Calculated properties

HSE06 hybrid DFT run on Ca₄ZnO₅ (I4) finished: volume per atom = 13 A^3/atom
DFT (PBEsol) run on Ta8SiC3 (P-3m1) finished: volume per atom = 15 A^3/atom